DFT results

| formula | symmetry | method | ΔE vs. HCP [meV atom⁻¹] |
|---|---|---|---|
| Ru | Fmm2 | EAM (force field) | 120.7 |